Computed values

1. adsorbate-free Cu(100), reaction Ti(NMe2)4 → Ti(NMe2)3* + NMe2* (dissociative adsorption), in-plane supercell area 1.01 nm²: r2SCAN+rVV10 (remark: crowded by its periodic images) R(Ti-N) in the transition-state geometry, bond broken 2.69 angstrom, minimum possible magnitude of the imaginary frequency at the saddle point 93 cm⁻¹